Simulation summary

Task: estimate the DFT (r2SCAN) result for Sc₅Ni₂ (space group C2/c).
Answer: unscreened Drude plasma frequency ħω_p 1.78 eV, smallest principal Drude plasma energy ħω_p 1.50 eV, lowest plasmon energy ħω_pl 12.83 eV, localized surface plasmon resonance quality factor −ε1/ε2 at 633 nm 0.08, solar energy absorption of an opaque layer 46 % and daylight transmittance of a 10 nm film 27 %